HSE run on Si, Li_Si defect finished: distance between Li and its nearest neighbor Si in the -2 charge state = 2.33 Å, displacement of Li from the lattice site in charge state -2 = 0.33 Å